Task: estimate the r²SCAN result for O_i in amorphous InGaZnO4 (charge 0, as a peroxide ion, with O bonded to Ga at 2.05 Å, and O bonded to In at 2.15 Å, In at 2.21 Å, In at 2.65 Å) (remark: a learned potential made the glass).
Answer: distance between the two bonded oxygen atoms 1.498 Å, highest defect-mode frequency in the harmonic, fixed-host approximation 812 1/cm and mean Bader charge on those oxygen atoms -0.72 e

Q: What does HSE06 ΔSCF on r²SCAN+rVV10 geometries give for a surface F atom (bonded to Si; level with the surface's top heavy atom; one of 4 alike) of F-terminated α-cristobalite SiO2(101) (4.9 F/nm²) (remark: its lab check passed, but had no case like this)?
A: The F 1s photoelectron peak position on a vacuum-referenced binding-energy scale calibrated with one experimental line is 693.31 eV.

Q: What does RPBE-D3//r²SCAN+rVV10 give for SiMe3Cl adsorbed on bare monoclinic HfO2(001) (non-dissociative adsorption, θ = 0.95 nm⁻²) (remark: not checked against measurements; the surface is metastable, as it has a lower form; at best metastable, as a reacted form is lower in r2SCAN+rVV10; a bond of the surface opens)?
A: The adsorption energy E_ads (negative = exothermic) is -0.99 eV.

Q: What does r²SCAN (VASP) give for Al_Si at the (111) intrinsic stacking fault in Si (#227) (net charge -1 e)?
A: The net atomic charge of Al from Bader analysis, site nearest the fault plane is 1.9 e, the closest aluminum–silicon contact at the position nearest the plane of the fault is 2.419 Å, the off-site shift Δr(Al) at the site closest to the fault is 0.00 Å, the Bader charge on Al in the bulk-like region far from the fault is 1.9 e, the smallest aluminum–silicon separation well away from the fault is 2.412 Å and the off-center displacement of Al far from the fault is 0.00 Å.

Q: What does r²SCAN give for monoclinic (P21/c) ZrO2 with Gd on 3.12% of cation sites and F on 1.56% of anion sites (fully relaxed, single Zr31GdO63F SQS) (remark: not checked against measurements)?
A: The relative energy with respect to the ferroelectric Pca2_1 phase is -45.8 meV per formula unit.

Q: What does r²SCAN+rVV10 give for the reaction 1/2 F2(g) → F(surface) on molybdenum (100) surface, bare before adsorption, with 20.2 × 10¹⁴ F atoms/cm² adsorbed (surface unit cell of 0.79 nm²) (remark: this method missed its lab check; a rebuilt layer, which a real surface needn't reach; r2SCAN+rVV10's magnetism here may be an artefact)?
A: The avg. reaction energy, zero to current coverage is -3.95 eV and the ΔEr averaged over the coverage interval starting at 15.2 nm⁻² and ending at this coverage is -3.09 eV.

Task: estimate the DD-PBE0 on HSE06 geometries result for C at an interstitial site (C_{i}) in baddeleyite (ZrO2) (charge +1, spin 1/2, about C1 symmetry, nucleus: O with 3 Zr at 2.02 to 2.13 Å, 2.56 Å from the atom with the most spin) (remark: this charge is never the stable one).
Answer: a_iso(¹⁷O) -7.24 MHz, ¹⁷O dipolar hyperfine coupling T (A∥ = a_iso + 2T) -2.29 MHz and atomic spin population (Voronoi partitioning) 0.014 electrons

Q: What does HSE06 ΔSCF on r²SCAN+rVV10 geometries give for a C atom (in C2H5; bonded to 2 H and C, and to Si of the surface) of reacted ZnEt2 (split into C2H5Zn (on N and Si) and C2H5 (on Si)) on bare β-Si3N4(0001) (coverage 0.67 per nm²) (remark: not checked against measurements; the surface is metastable, as it has a lower form; other products may be lower)?
A: The core-level C 1s binding-energy shift (relative to C bonded to 2 H, C and Zn in gaseous ZnEt2) is -0.45 eV.

Q: What does rev-vdW-DF2 give for CH3CH* → CH3* + CH* on Al/Co-terminated CoAl(110) (remark: not checked against measurements)?
A: The ΔEr (each adsorbed species calculated separately) is -0.19 eV.

Q: What does rev-vdW-DF2 give for CH3C(CH2)C(CH2)(CH3)O(ads) on Ru(0001)?
A: The Bader net charge Q_ads is -0.86 e, the adsorption-induced work function shift Δφ for a surface area of 1.02 nm² per adsorbate is -0.74 eV and the upper end of the adsorbate's harmonic vibrational spectrum is 3032 1/cm.

Q: What does RPBE//r²SCAN+rVV10 give for the reaction 1/2 N2(g) → N(surface) on copper (111) surface, bare before adsorption, with 13.7 × 10¹⁴ N atoms/cm² adsorbed (surface unit cell of 0.66 nm²) (remark: r2SCAN+rVV10 missed its lab check; a rebuilt layer, which a real surface needn't reach)?
A: The avg. reaction energy, zero to current coverage is 1.52 eV and the ΔEr averaged over the coverage interval starting at 9.1 nm⁻² and ending at this coverage is 1.89 eV.

Task: estimate the r²SCAN+rVV10 result for an O atom (bonded to H and C, and to Si of the surface) of intact adsorbed MeOH on bare Si0.5Ge0.5(100) slab with surface dimers buckled in a p(2 × 2) pattern (adsorbed at an areal density of 0.82/nm²) (remark: one random arrangement of the alloy).
Answer: r(O-H) 0.98 Å, r(O-C) 1.47 Å, adsorbate–surface O–Si bond length 1.91 Å and z − z(top heavy atom of the adsorbate-free surface) 1.1 Å

Task: estimate the LDA result for TiO2 in the rutile structure with W on 1 of the Ti sites and N on 2 of the O sites in 8 formula units (space group Cm, lowest-energy configuration sampled, fully relaxed at zero pressure, a ≤ b in the parent rutile frame) (remark: the same calculation in r2SCAN+rVV10 missed its lab check; the cell is polar, so this may be a frozen ferroelectric's response; undoped rutile TiO2 comes out much too soft).
Answer: frequency of the soft mode polarized along a 48 1/cm, b-axis soft-mode frequency 48 1/cm, wavenumber of the soft transverse optical phonon polarised along c 43 1/cm, a-axis soft-mode contribution normalized to the a-axis ionic dielectric constant 0.33, soft-mode share of the b-axis lattice permittivity 0.33 and proportion of the ionic dielectric response along c arising from the soft phonon 0.16